Calculated properties

compound; space group; method; G0W0 band narrowing at the Fermi level (r2SCAN starting point) [%]; r2SCAN+G0W0 occupied QP bandwidth [eV]; quasiparticle renormalization factor Z at EF from G₀W₀ on top of r²SCAN
MoO2F; P3121; G0W0 from r2SCAN; 4; 1.12; 0.62
Rb3BaBi4O12; P4/mmm; G0W0 from r2SCAN; -27; 12.51; 0.62
InTiNb2O6; P63/mcm; G0W0 from r2SCAN; -3; 0.89; 0.59
Hg4Sb2ONF12; F-43m; G0W0 from r2SCAN; -9; 1.99; 0.62
KHg2F6; R32; G0W0 from r2SCAN; -4; 6.76; 0.53
Ba2TaNb4O9; P4/mmm; G0W0 from r2SCAN; -2; 9.13; 0.65
PbSiAsO6; P312; G0W0 from r2SCAN; -3; 9.95; 0.58
Bi2O3F; Amm2; G0W0 from r2SCAN; -8; 6.97; 0.58